First-principles data

triclinic Ba2FeS4 [P-1, no. 2]
functional: HSE06 hybrid DFT
calculated least direct gap: 2.35 eV